Crystal & Space group & Functional & Remark & Structural energy difference relative to the I$\bar{4}$ form [meV/atom] \\
\hline
AlAsO$_4$ (aluminium arsenate) & Cmmm & hybrid DFT (HSE06) & doubtful: it includes the strain energy of another functional's geometry & 38.92 \\